According to HSE06 hybrid DFT, CsHg2TlTe3Se in P1, no. 1 has a median energy of optical transitions of 4.321 eV.